First-principles data

crystal  space group  system  functional  remark  slope of the formation energy with tensile biaxial strain in the (001) plane (charge +1, Fermi level at the valence band top) [meV/%]  slope of the formation energy with tensile strain under uniaxial stress along [100] (charge +1, Fermi level at the valence band top) [meV/%]
rutile germanium(IV) oxide  P4_2/mnm  N–As defect pair (N_O–As_Ge), most stable geometry for each charge state  DD-r2SCAN  the supercell may bias an open shell's anisotropy; not checked against measurements  -22  -6